Task: estimate the r2SCAN with HSE06 band edges result for Ca on Ga's site in Ca3Ga2N4 (C2/c) (remark: further charges may be stable).
Answer: (0/−1) level relative to the valence band maximum 0.68 eV and (0/−1) level's depth below the conduction band minimum 2.50 eV